Formula  Space group  Method  Result
Mn2SbN3  Cmc21  r²SCAN+rVV10  heat of formation -0.15 eV atom⁻¹
tetragonal RbNbBr₈  I4̄m2, No. 119  HSEsol  heat of formation -0.91 eV atom⁻¹
orthorhombic KFeSi₂O₆  Fdd2, No. 43  r²SCAN+U  calculated VBM–CBM gap 3.68 eV
trigonal KTl₅S₃  P31m, No. 157  r²SCAN+rVV10  magnetic moment per atom 0.00 Bohr magnetons per atom
orthorhombic CaNiO₃  Pnma, No. 62  r2SCAN  mass density 4.43 g cm⁻³; cohesive energy 4.97 eV atom⁻¹
orthorhombic LaNi₃B  Imma, No. 74  r2SCAN  cell volume per atom 14.3 Å³/atom
monoclinic NiAuSnBi  P2₁/m, No. 11  r2SCAN  magnetic moment per atom 0.00 Bohr magnetons per atom
hexagonal CsW₃O₉  P6/mmm, No. 191  r2SCAN  mass density 7.58 g cm⁻³; energy above the convex hull of competing phases -13 meV/atom; cohesive energy 6.25 eV atom⁻¹; DOS at the Fermi level 0.11 per eV per atom
TlTcO4  I41/a  HSE06, on r²SCAN's cells  HSE06 hydrostatic gap deformation potential ∂Eg/∂ln V 7.35 eV; HSE06 gap pressure coefficient ∂Eg/∂p -290.6 meV per GPa
orthorhombic CsGaTeSe  Immm, No. 71  r2SCAN  calculated VBM–CBM gap 1.63 eV
orthorhombic TlInI₂  Pmma, No. 51  HSE06  calculated minimum direct energy gap 1.91 eV
tetragonal BaNi₂Pb  P4mm, No. 99  r2SCAN  heat of formation -0.16 eV atom⁻¹